Simulation summary

Compound; Symmetry; System; Theory; Remark; net spin moment [μ_B/atom]
tetragonal Co2CuAl3; P4/mmm; (110) face, 6.0 Å film; HSE; doubtful; 0.47
tetragonal U2Ir2Tl; P4/mbm; -; GGA-PBEsol; -; 0.33
monoclinic HfTi2VSe8; P2/m; 2D sheet, 2 layers; BEEF-vdW; -; 0.10
Co3Si; Cmcm; (010) surface, 11.0 Å film; BLYP; -; 0.80
monoclinic HfCrS2Te2; P2/m; 2D sheet, 1 layer; GGA-PBEsol; -; 0.42
Mn2Fe2PdNi; Amm2; -; GGA-PBEsol; doubtful; 0.27
V2MoMn; -; (110) film, about 8 Å thick, with Fe for the outermost Mn; r²SCAN; doubtful; 0.32
tetragonal IrCoAl2; P4/mmm; -; GGA-PBEsol; -; 0.04